Calculated properties

Compound & Symmetry & Functional & Computed minimum direct band gap [eV] \\
\hline
trigonal Al4SSe2Te & P3m1, #156 & DFT-LDA & 1.100 \\